According to r2SCAN+rVV10, a BaSn₂Te₂(011̄1) slab in P3̄m1, trigonal has a work function of 4.52 eV.

At the r2SCAN level, a SrIrIn₄(001) slab in Pmma, orthorhombic shows a work function of 3.14 eV.

According to r2SCAN, a Tc₃Co(0001) slab in P6₃/mmc, hexagonal (non-spin-polarized) has a work function of 4.75 eV.

According to r2SCAN, the (130) surface of AgNi4O8 in I4/m has a work function of 6.91 eV.

According to r2SCAN+rVV10, a RhPtAs(331) slab in Fm3̄m, cubic has a work function of 4.88 eV.

According to PBEsol, a ZrIr(210) slab in Pnma, orthorhombic has a work function of 4.20 eV.

At the r2SCAN level, a HfIrAs(110) slab in Pnma, orthorhombic shows a work function of 4.55 eV.

At the r2SCAN level, the (11-20) surface of Ti3Fe2Co4GaGe2 in P3m1 shows a work function of 4.42 eV.

At the r2SCAN level, the (001) surface of V2Ga5 in P4/mbm shows a work function of 3.69 eV.

According to PBEsol, a Ba₂Cu₂Te(011̄2) slab in R3̄m, rhombohedral has a work function of 3.27 eV.

According to r2SCAN+rVV10, the (11-20) surface of PtTe8 in R-3 has a work function of 4.82 eV.

According to PBEsol, a LaCuSb₂(112) slab in P4/nmm, tetragonal has a work function of 4.09 eV.

At the r2SCAN+rVV10 level, a Th₃PaC₄(011̄8) slab in R3̄m, rhombohedral shows a work function of 2.41 eV.

According to r2SCAN, a Co₅Ni₂(421) slab in C2/m, monoclinic has a work function of 4.42 eV.

At the r2SCAN level, a bcc Hf(211) slab shows a work function of 3.72 eV. Measurements on Hf (Im-3m) find a work function of 3.53 eV (above the allotropic transition point).

At the r2SCAN level, an Ir₅Si₄(100) slab in P2₁/m, monoclinic shows a work function of 5.09 eV.

According to r2SCAN, the (010) surface of ScZr2Ge3 in Cmcm has a work function of 4.48 eV.

According to r2SCAN, a Sc₄MgCu₄Zn(120) slab in P4/m, tetragonal has a work function of 3.64 eV.

At the r2SCAN level, a HfAlSi(151) slab in Cmcm, orthorhombic shows a work function of 3.93 eV.

At the optB86b-vdW level, the (001) surface of PdBi in P4/nmm shows a work function of 4.08 eV.

At the r2SCAN level, a Sr₂MgPt₂(011) slab in Immm, orthorhombic shows a work function of 2.58 eV.

According to r2SCAN, a TaPd₁₂(211) slab in Im3̄, cubic has a work function of 4.72 eV.

At the r2SCAN level, a NaAu₂(331) slab in Fd3̄m, cubic shows a work function of 3.73 eV.

According to r2SCAN+rVV10, a Ta₂WAu₂(110) slab in I4/mmm, tetragonal has a work function of 4.98 eV.

At the r2SCAN level, a LuScAs₂(101̄0) slab in P6₃mc, hexagonal shows a work function of 4.55 eV.

According to r2SCAN, a CsSc₄N₂Te₃(001) slab in P4/mmm, tetragonal has a work function of 0.86 eV.

At the r2SCAN level, a HfZr₂(401) slab in Cmcm, orthorhombic shows a work function of 3.46 eV.

According to r2SCAN, the (100) surface of KCuAu4 in Cmmm has a work function of 4.06 eV.

According to r2SCAN, a Ba₂PdPt(101̄2) slab in P3̄m1, trigonal has a work function of 2.39 eV.

According to r2SCAN, a RhPtGe₄(101) slab in P4/mmm, tetragonal has a work function of 4.60 eV.

At the r2SCAN level, a LaPt₄In(110) slab in F4̄3m, cubic shows a work function of 3.98 eV.

According to r2SCAN, a W₄ReB₂P(102) slab in I4/mcm, tetragonal has a work function of 4.64 eV.